| compound | method | remark | formation energy relative to Ir(s), CH4(g), NH3(g), H2O(g) and H2(g) [eV] |
|---|---|---|---|
| Ir(CH3NC(CH3)NCH2)(CO)2 adsorbed on Al/Ir-terminated IrAl(110) | RPBE//rev-vdW-DF2 | the same calculation in rev-vdW-DF2 missed its lab check | 9.13 |